Simulation summary

Calculations on a (110)-oriented orthorhombic Ti₃Mo surface (Imma) (9.0 Å thick) with SOGGA yield an electronic DOS in a window of about ±0.2 eV centered on the Fermi energy of 1.498 states/eV per atom.

Calculations on a (100)-oriented tetragonal CoGa₂ surface (I4/mmm) (4.0 Å thick) with r2SCAN+rVV10 (remark: doubtful) yield an electronic DOS in a window of about ±0.2 eV centered on the Fermi energy of 0.710 states/eV per atom.

Calculations on a neutral Se vacancy (site 1 of 4) in In3Se2S (P3m1) (48-atom cell) with rVV10 yield a calculated widest gap in the density of states around EF of 0.277 eV and a calculated energy of the lowest unoccupied state relative to the highest occupied state of 0.277 eV.

With r²SCAN, we obtain for orthorhombic Zr₃Rh₂PdAlIn₂ (Amm2) a lattice parameter a of 3.434 Å, a b-axis length of 13.07 Å, a unit cell dimension c of 7.420 Å, a calculated density of 8.400 g/cm3, a mean distance to the closest neighbouring atom of 2.672 Å and a mean separation ⟨d⟩ between rhodium and its 9 closest neighbors of 2.826 Å.

Calculations on a (010)-oriented monoclinic La₆Te₃SeS₂ surface (C2/m) (19.3 Å thick) with HSE06 yield an electronic DOS in a window of about ±0.2 eV centered on the Fermi energy of 0.409 states/eV per atom.

Calculations on a substitutional Si impurity at the Sb site (Si_{Sb}) in A15 V₃Sb (Pm3̄n) (1 out of 8) with PBEsol yield an electronic DOS in a window of about ±0.4 eV centered on the Fermi energy of 0.937 states/eV per atom.

With HSE06, we obtain for a substitutional Zn impurity at the In site (Zn_{In}) (next to 1 P and 3 S) in monoclinic In₅P₃S₃ (Pm) (1 out of 15) (remark: doubtful) a calculated widest gap in the density of states around EF of 1.079 eV.

Calculations on a thin (112̄0)-oriented layer of Cs₂KI₃ (slab thickness ca. 10 Å, Miller indices {110} in the underlying cubic lattice, Tl substitution at the outermost Cs positions) with PBEsol yield an EA of 2.49 eV.

Calculations on a (100)-oriented orthorhombic Rh₂Sb surface (Pnma) (5.7 Å thick) with rev-vdW-DF2 (remark: doubtful: it includes the strain energy of another functional's geometry) yield a surface energy σ of 0.47 J/m2.

Calculations on a (112̄0)-oriented rhombohedral HfTaCN surface (R3̄m) (4.8 Å thick) with HSE06 (remark: doubtful) yield an electronic DOS in a window of about ±0.2 eV centered on the Fermi energy of 0.349 states/eV per atom.

Calculations on a (101̄0)-oriented hexagonal PdTe surface (14.4 Å thick) with SOGGA yield a workfunction of 4.71 eV.

With GFN1-xTB (tight binding), we obtain for hexagonal Ti₂V₂AlN₃ (P6₃/mmc) a C44 of 73.80 GPa and a VRH Poisson's ratio of 0.267.

With r²SCAN, we obtain for a substitutional Cl impurity at the Te site (Cl_{Te}) (site 1 of 3) in a sheet of ordered WSe₀.₅Te₁.₅ (1 out of 18) (remark: doubtful) a workfunction of 3.44 eV.

With HSE06, we obtain for monoclinic ordered Ba₁.₅Sr₁.₅Sn₀.₅Ge₁.₅Pb (C2) (remark: doubtful: it includes the strain energy of another functional's geometry) a mixing enthalpy with respect to Amm2 BaSrSnGe and Amm2 BaSrPbGe of 0.240 meV atom⁻¹.

Calculations on a neutral interstitial B atom (Bᵢ) in orthorhombic AuAg₄In₇ (Amm2) (24-atom simulation cell) with r2SCAN+SOC yield an electronic DOS in a window of about ±0.4 eV centered on the Fermi energy of 0.331 states/eV per atom.

With r²SCAN, we obtain for monoclinic Pd₃Te₂Se₂ (Cm) an electronic DOS in a window of about ±0.4 eV centered on the Fermi energy of 0.484 states/eV per atom, a modulus of rigidity (Hill average) of 23.10 GPa, a Hill-averaged Young's modulus of 63.18 GPa, a mixing enthalpy with respect to C2/m Pd₃Te₄ and C2/m Pd₃Se₄ of 7.507 meV atom⁻¹, a VRH Poisson's ratio of 0.368 and a vL (polycrystal) of 3.706 km s⁻¹.

With HISS, we obtain for a (100)-oriented orthorhombic SrMg₄Ga₂ surface (Cmmm) (11.3 Å thick) a workfunction of 3.75 eV.

With r²SCAN, we obtain for a neutral Mg interstitial in MgCr5S8 (I-4m2) (28-atom cell, from the pure elements) a formation energy of -1.31 eV.

With PBEsol+DMFT, we obtain for a substitutional Au impurity at the Mo site (Au_{Mo}) (site 2 of 2) in α-NiMoO₄ (1 out of 4) a maximum PM-phase persistent d-shell moment of 1.808 Bohr magnetons and a maximum equal-time d-shell moment of 1.869 Bohr magnetons.

With MS1, we obtain for a (100)-oriented orthorhombic CuZn₃Ga surface (Cmcm) (4.3 Å thick) a workfunction of 4.49 eV.

With r²SCAN, we obtain for Ca substituting for Sr (site 2 of 2) in Sr3TaAl2O9 (P-3m1) (1 in 9) a substitution energy of 0.22 eV.

Calculations on a neutral In vacancy (4-fold site) in LaPdAg2In4 (R-3m) (32-atom cell, from the pure elements) with HSE06 (remark: doubtful: it includes the strain energy of another functional's geometry) yield a formation energy of 0.86 eV.

With HISS, we obtain for the (010) surface of Y2ScIn3Se6 (C2/m) (12.0 Å film) an ionisation energy of 4.29 eV.

Calculations on a thin (101̄0)-oriented layer of Mn₂Ge (thickness ≈ 14 Å, Ni substituted for the outermost Mn) with LDA yield a magnetic moment of 1.06 Bohr magnetons per atom.

With PBEsol, we obtain for monoclinic ordered MgZr₀.₅Ti₀.₅O₃ (P2₁/c) a ΔHf of -3.02 eV per atom.

Calculations on a (001)-oriented orthorhombic Ru₅Ir₆Co surface (Immm) (11.3 Å thick) with PBEsol yield a surface energy σ of 3.51 J/m2.

Calculations on a (010)-oriented monoclinic In₄NP₂As surface (Cm) (6.0 Å thick) with PBEsol yield an ionisation energy of 5.10 eV.

With r²SCAN, we obtain for Ni substituting for Pd in Co3PdN (Pm-3m) (1 in 8) a lattice parameter a of 3.779 Å, an average bond length at the dopant site (12 nearest neighbors) of 2.609 Å and an atomic volume change ΔΩ/Ω0 of -0.840 %.

Calculations on a substitutional Pb impurity at the Ag site (Pb_{Ag}) in L12 Pt₃Ag (Pm3̄m) (25% Pb substitution) with WC yield an electronic DOS in a window of about ±0.4 eV centered on the Fermi energy of 0.918 states/eV per atom.

With HSE06, we obtain for a (110)-oriented cubic RuPdGa₂ surface (Fm3̄m) (8.5 Å thick) a workfunction of 4.78 eV.

With LDA, we obtain for a neutral Ti vacancy in TiCu2Al (P2/m) (36-atom cell) an electronic DOS in a window of about ±0.4 eV centered on the Fermi energy of 0.760 states/eV per atom.

With r²SCAN, we obtain for the (010) surface of Gd2OS2 (P21/c) (10.4 Å film) a magnetic moment of 2.80 Bohr magnetons per atom.